DFT results

1. Cu2ZnGeTe3S (space group Cm), electrons: HSE06 with spin–orbit coupling peak relaxation-time-normalized power factor at 300 K with S at least 100 μV K⁻¹ in absolute value 1.9 ×10¹⁰ W/(m K² s), peak relaxation-time-normalized power factor at 600 K with S at least 100 μV K⁻¹ in absolute value 11 ×10¹⁰ W/(m K² s)